Computed values

Formula  Space group  System  Theory  Calculated band-gap energy [eV]
CaVCrO4  P21/c  random alloy  HSE06 hybrid DFT  2.93